When an O atom (bonded to 1 In and 2 Ga; 3.67 Å from the defect) at interstitial H (charge -1; as a hydroxyl; nearest metals Ga at 2.5 Å, Ga at 2.5 Å, Ga at 2.6 Å, Ga at 2.6 Å and Ga at 3.0 Å) in amorphous In-Ga mixed oxide with a molar In-to-Ga ratio of 1:5 is calculated with HSE06 on r2SCAN geometries (remark: such values missed their lab check; a learned potential made the glass; metals trap two of the electrons, and in HSE06 such forms are almost never as stable as charge +1), the ¹⁷O NMR quadrupolar coupling parameter C_Q is 4.95 MHz.

We ran r²SCAN on an O atom (bonded to 3 Ga at 1.85 to 1.90 Å) in amorphous Ga-Zn oxide (Ga:Zn = 2:1) (defect-free, quenched sample 6) (remark: such values missed their lab check; a learned potential made the glass) and found that its ¹⁷O NMR quadrupolar coupling parameter C_Q is 5.74 MHz and its η (EFG) is 0.49.

When an O atom (bonded to 2 Ga and 2 Zn at 1.91 to 2.01 Å) in amorphous Ga-Zn mixed oxide with a molar Ga-to-Zn ratio of 1:1 (defect-free, quenched sample 8) is calculated with r²SCAN (remark: such values missed their lab check; a learned potential made the glass; the sign means little, as η is near 1), the ¹⁷O NMR quadrupolar coupling parameter C_Q is 1.93 MHz and the η (EFG) is 0.95.

We ran r²SCAN on an O atom (bonded to 4 In; 3.00 Å from the defect) at interstitial H (charge -1; as a hydroxyl; nearest metals In at 2.6 Å, In at 2.8 Å, In at 2.8 Å, In at 2.8 Å and In at 3.2 Å) in amorphous In-Zn oxide (In:Zn = 2:1) (remark: such values missed their lab check; a learned potential made the glass; it may ionize in a larger cell; metals trap two of the electrons, and in HSE06 such forms are almost never as stable as charge +1; includes a lasting rearrangement of the glass) and found that its ¹⁷O NMR quadrupolar coupling parameter C_Q is 1.89 MHz and its η (EFG) is 0.84.

When an O atom (bonded to 2 Ga and 1 Zn at 1.82 to 2.07 Å) in amorphous Ga-Zn mixed oxide with a molar Ga-to-Zn ratio of 5:1 (defect-free, quenched sample 8) is calculated with r²SCAN (remark: such values missed their lab check; a learned potential made the glass; the sign means little, as η is near 1), the ¹⁷O NMR quadrupolar coupling parameter C_Q is 4.39 MHz and the η (EFG) is 0.93.

We ran HSE06 on r2SCAN geometries on an O atom (bonded to 1 Ga and 2 Zn; 1.92 Å from the defect) at an O vacancy (charge +2; the missing O was bonded to 3 Zn; nearest metals Zn at 1.8 Å, Zn at 1.9 Å, Ga at 3.0 Å, Ga at 3.1 Å and Ga at 3.2 Å) in amorphous Ga-Zn mixed oxide with a molar Ga-to-Zn ratio of 1:2 (remark: such values missed their lab check; a learned potential made the glass; includes a lasting rearrangement of the glass) and found that its ¹⁷O NMR quadrupolar coupling parameter C_Q is -4.74 MHz.

We ran r²SCAN on an O atom (bonded to 2 In, 1 Ga and 1 Zn at 1.94 to 2.21 Å) in amorphous phase of In-Ga-Zn-O with 3:1:1 cation stoichiometry (defect-free, quenched sample 5) (remark: such values missed their lab check; a learned potential made the glass; the sign means little, as η is near 1) and found that its ¹⁷O NMR quadrupolar coupling parameter C_Q is 1.69 MHz and its η (EFG) is 0.97.

We ran HSE06 on r2SCAN geometries on an O atom (bonded to 2 In and 1 Ga; 2.56 Å from the defect) at an O vacancy holding two H (charge 0; as two H on metals; the missing O was bonded to 2 In and 1 Ga; nearest metals Ga at 2.0 Å, In at 2.0 Å, In at 2.2 Å, Ga at 3.2 Å and Ga at 3.4 Å) in amorphous phase of In-Ga-Zn-O with 3:2:1 cation stoichiometry (remark: such values missed their lab check; a learned potential made the glass) and found that its ¹⁷O NMR quadrupolar coupling parameter C_Q is 4.76 MHz.